[r2SCAN] low-density amorphous structure of InGaZnO4 at 5.53 grams per cubic centimetre, O atom (neighbours Ga at 1.86 Å (which has 4 O), Zn at 1.94 Å (4 O), Zn at 2.06 Å (4 O), Zn at 2.09 Å (5 O); 2.32 Å from the defect) at an O vacancy (charge +2; the missing O was bonded to 1 In and 3 Zn; nearest metals Zn at 2.1 Å, In at 2.2 Å, Zn at 2.7 Å, Zn at 2.8 Å and Ga at 3.3 Å) (remark: not checked against measurements; a learned potential made the glass; without the cell's charged background, about 0.2 eV higher per unit of positive charge; with the core hole its sign may differ): O 1s XPS binding energy shift (initial-state approximation) referenced to the mean of all O sites in the defect-free film = 0.71 eV, O 1s BE shift (initial state only, same atom, defective minus pristine) = 1.00 eV